Simulation summary

crystal & system & functional & remark & TS energy relative to separated reactants [eV] & barrier height measured from the adsorbed state [eV] & ΔETS, inhibited minus uninhibited surface, each at its best site [eV] \\
\hline
amorphous HfO2 with 6.7 OH per nm² & reaction Hf(NMe2)4 → HfC8H24N4(H)* (in which the surface's O-H bond parts, with what it took from the surface in brackets; Hf(NMe2)4 = tetrakis(dimethylamido)hafnium) at a full inhibitor layer of 3-hexyne (bound by hexyne + H* → C6H11*; 2.5 per nm²), less one molecule per cell,, 1.19 nm² cell & rev-vdW-DF2//r2SCAN+rVV10 & not checked against measurements; an unconfirmed saddle; one patch of a glass that a learned potential made & -0.83 & 0.03 & 1.04 \\